Crystal & Symmetry & System & Theory & Volume per atom [A^3/atom] \\
\hline
AgCr4NaO8 & Pmmn, no. 59 & - & PBE+U & 12.6 \\
Ti2PtNiSi2 & Pmn21 & +1.5% biaxial strain in the (010) plane & SevenNet-l3i5 (machine-learned potential) & 14.4 \\
CCr2N2Zr & I4mm, no. 107 & (001) biaxial strain, ε = -2.4% & DFT (PBEsol) & 9.5 \\
CdMg3O6Zn2 & Cm, no. 8 & under uniaxial strain of +3% in the [010] direction & MACE-MPA-0 (machine-learned potential) & 13.1 \\
Si8TaTi2V & C222, no. 21 & - & DFT (PBE) & 14.0 \\
Y2Sc5InN8 & Cmmm & - & PET-OMat-S (machine-learned potential) & 12.6 \\
CoCuNi & C2, no. 5 & - & EAM (force field) & 11.3 \\
CHfNW & P3m1, no. 156 & - & DFT (PBEsol) & 11.0 \\